Q: What does r2SCAN+D3(BJ) give for Ta2Sn2S7Se [P3m1] (2 GPa)?
A: The theoretical electronic band gap is 0.00 eV.

Q: What does r2SCAN-L give for the Ti-Ta-Ru-Al compound TiTaRu2Al4 [P4mm]?
A: The V/N is 15.6 Å³/atom.

Q: What does vdW-DF-cx give for the Fe-Ir-Ga-Sn compound Fe4Ir2GaSn [P-4m2]?
A: The density of states within about 0.2 eV of the Fermi energy is 0.626 states/eV per atom, the spin polarisation near the Fermi level is -34.47 % and the largest atomic spin magnetic moment is 2.849 μB.

Task: estimate the LDA result for Sc4Fe [I4/m].
Answer: density of states within about 0.2 eV of the Fermi energy 1.078 states/eV per atom

Task: estimate the r2SCAN result for the V-Pd-Cu compound V2PdCu [P4/mmm] (+3% shear, axes [001] and [110]).
Answer: density of states within about 0.2 eV of the Fermi energy 0.876 states/eV per atom, average Fermi velocity 3.237 10⁵ m/s, energy relative to the unstrained structure 4.356 meV/atom and shear stress τ 3.528 GPa

Task: estimate the PET-OMat-S (machine-learned potential) result for the Ru-Pt-Cu-Al compound RuPtCu2Al2 [Fmm2].
Answer: V/N 14.4 Å³/atom

Task: estimate the PBEsol result for HfNbMnFe [F-43m].
Answer: E_form -0.21 eV per atom

Q: What does rMS-RPBEl give for Co8NiPd [P3m1]?
A: The density of states within about 0.2 eV of the Fermi energy is 0.706 states/eV per atom, the spin polarisation near the Fermi level is -58.68 % and the largest atomic spin magnetic moment is 1.852 μB.

Q: What does vdW-DF-C09 give for SiH8 [I-4m2] (at 2 GPa)?
A: The V/N is 8.4 Å³/atom.

Task: estimate the LDA result for Ca2MnBr6 [R-3].
Answer: magnetization M 0.56 μ_B/atom

Q: What does MACE-MPA-0 (machine-learned potential) give for MgHgGe2As4 [I-4]?
A: The Voigt–Reuss–Hill shear modulus is 17.42 GPa, the E_VRH is 47.03 GPa, the second-order elastic constant C11 is 73.54 GPa, the second-order elastic constant C12 is 48.38 GPa, the second-order elastic constant C13 is 43.62 GPa and the second-order elastic constant C33 is 58.52 GPa.

Q: What does HSEsol give for lead ruthenium tantalum oxide (Pb2RuTaO6) [P4/mmm] (5 GPa)?
A: The magnetization M is 0.10 μ_B/atom.

Task: estimate the Hartree-Fock result for HoBi2O4Cl [P4/mmm].
Answer: magnetization M 0.50 μ_B/atom

Task: estimate the PBEsol result for LiNbO3-type zinc metastannate (biaxially strained by -0.75% in the (11-20) plane).
Answer: effective mass of electrons 0.19 m0

Task: estimate the HSE06 result for CaAuZn2Ga [I4mm].
Answer: density of states within about 0.2 eV of the Fermi energy 0.413 states/eV per atom

Q: What does HSE06 give for BaFeSeO6 [C2] (↑↑↓↓)?
A: The theoretical electronic band gap is 3.41 eV.